Simulation summary

GGA-PBEsol predicts that CdCN2 (R-3m, rhombohedral) (+1.6% equibiaxial strain in (11-20)) has a strain energy of 3.858 meV atom⁻¹ and an average in-plane normal stress (+ tensile, − compressive) of 3.020 GPa.